{"compound": "X1-La2SiO5(100)/rhombohedral Sr2NBr(0001) stack", "method": "r²SCAN+rVV10 with HSE06 band edges", "valence offset (film less substrate) [eV]": -0.33, "conduction offset (film less substrate) [eV]": 3.04}